Computed values

Task: estimate the rigid-ion Morse (force field) result for Ti₃SrBa₂O₉ (space group No. 99) (+2.4% biaxial strain in the (001) plane) (remark: doubtful).
Answer: strain energy E_s 9.368 meV per atom and average in-plane normal stress (+ tensile, − compressive) 4.803 GPa

Task: estimate the r2SCAN+rVV10 result for MgZn3O4 (space group P-4m2) (+4.5% uniaxial strain along [110], other dimensions held).
Answer: strain energy E_s 12.66 meV per atom and applied uniaxial stress (σ > 0 for tension) 7.619 GPa

Task: estimate the GGA-PBEsol result for ordered Ge₀.₅Si₂.₅N₄ (space group No. 82) (+1.6% biaxial strain in the (001) plane, other dimensions held).
Answer: strain energy E_s 8.333 meV per atom and average in-plane normal stress (+ tensile, − compressive) 8.455 GPa

Task: estimate the PET-OMat-S (machine-learned potential) result for ScGaAl2N4 (space group P4mm) (-1% uniaxial strain along [100]).
Answer: strain energy E_s 1.256 meV per atom and applied uniaxial stress (σ > 0 for tension) -4.137 GPa